crystal & space group & functional & theoretical energy band gap [eV] \\
\hline
tetragonal Ce₄O₅ & I4/m, #87 & r2SCAN meta-GGA & 0.00 \\
tetragonal NbTlO₃ & P4mm, #99 & HSE06 hybrid DFT & 2.57 \\
monoclinic VO₅I & P2, #3 & HSE06 hybrid DFT & 2.23 \\
orthorhombic AgThAsO & Cmme, #67 & HSE06 hybrid DFT & 0.77 \\
delta′-SrSiO3 & P21/c & HSE06 hybrid DFT & 6.51 \\
AgAu2Al3O6 & C2/m & HSE06 hybrid DFT & 2.17 \\
orthorhombic Ir₃K₂Ge₃ & Cmcm, #63 & r2SCAN meta-GGA & 0.00 \\
orthorhombic CdCa₃Sr₂O₆ & Fddd, #70 & HSE06 hybrid DFT & 4.37 \\